Computed values

When C [Fd-3m] (at 6 GPa) is calculated with DFT (LDA), the hole effective mass (harmonic mean over directions) is 0.346 m_e. In experiments on C (diamond, Fd-3m), the hole mass is 1.1 m_e (single crystal, effective mass from Hall data, natural p-type, Hall measurements).